{"formula": "gas-phase dissociative electron attachment e⁻ + Se(NH2)(NEtMe) → Se(NH2) + NEtMe⁻", "xc": "PBE0-D3(BJ)//ωB97X-D3(BJ)", "remark": "not checked against measurements", "0 K thermochemical threshold energy [eV]": 1.34}
{"formula": "dissociative electron ionisation of an isolated Mo(C2H4)(CO)2 molecule into Mo(CO)2⁺, neutral C2H4 and 2 outgoing electrons", "xc": "ωB97M-V//ωB97X-D3(BJ)", "remark": "not checked against measurements", "0 K thermochemical threshold energy [eV]": 8.49}
{"formula": "dissociative attachment process e + GaF2Cl → Cl + GaF2⁻ in the gas phase", "xc": "B2GP-PLYP-D3(BJ)//ωB97X-D3(BJ)", "remark": "not checked against measurements", "0 K thermochemical threshold energy [eV]": 1.25}
{"formula": "gas-phase dissociative electron attachment e⁻ + ZrCl3(NMe2) → ZrCl2(NMe2)⁻ + Cl", "xc": "PBE0-D3(BJ)//ωB97X-D3(BJ)", "remark": "not checked against measurements", "0 K thermochemical threshold energy [eV]": 4.29}
{"formula": "gas-phase dissociative electron attachment e⁻ + GaMe3(AsH3) → GaMe2(AsH3) + CH3⁻", "xc": "PBE0-D3(BJ)//ωB97X-D3(BJ)", "remark": "not checked against measurements", "0 K thermochemical threshold energy [eV]": 3.20}
{"formula": "process e⁻ + Mo(CO)(PF3) → Mo(PF3)⁻ + CO (DEA, gas phase)", "xc": "PBE0-D3(BJ)//ωB97X-D3(BJ)", "remark": "not checked against measurements; a ground state's spin is unsure", "0 K thermochemical threshold energy [eV]": 1.10}
{"formula": "dissociative attachment process e + TaCl5(OH2) → Cl + TaCl4(OH2)⁻ in the gas phase", "xc": "B2GP-PLYP-D3(BJ)//ωB97X-D3(BJ)", "remark": "not checked against measurements", "0 K thermochemical threshold energy [eV]": 2.20}
{"formula": "the gas-phase dissociative electron attachment e⁻ + SH(NEt2) → SH⁻ + NEt2", "xc": "r2SCAN-D4//ωB97X-D3(BJ)", "remark": "not checked against measurements", "0 K thermochemical threshold energy [eV]": 0.03}
{"formula": "gas-phase dissociative ionization e⁻ + CF3CH=CF2 → CF2=CH⁺ + CF3 + 2 e⁻", "case": "parent molecule: 1,1,3,3,3-pentafluoropropene", "xc": "B2GP-PLYP-D3(BJ)//ωB97X-D3(BJ)", "remark": "this method's mean absolute error is over its lab check's limit; a ground state's spin is unsure", "0 K thermochemical threshold energy [eV]": 14.87}
{"formula": "the gas-phase dissociative electron attachment e⁻ + CF3CH=CHCF3 → CF3CHCH + CF3⁻", "case": "parent molecule: (E)-1,1,1,4,4,4-hexafluoro-2-butene", "xc": "CCSD(T)//ωB97X-D3(BJ)", "remark": "not checked against measurements", "0 K thermochemical threshold energy [eV]": 2.91}
{"formula": "dissociative electron ionisation of an isolated CoCl2(OH) molecule into CoCl2⁺, neutral OH and 2 outgoing electrons", "xc": "PBE0-D3(BJ)//ωB97X-D3(BJ)", "remark": "not checked against measurements", "0 K thermochemical threshold energy [eV]": 12.34}
{"formula": "gas-phase dissociative ionization e⁻ + SiH2(PMe3) → SiH2⁺ + PMe3 + 2 e⁻", "xc": "PBE0-D3(BJ)//ωB97X-D3(BJ)", "remark": "not checked against measurements", "0 K thermochemical threshold energy [eV]": 10.83}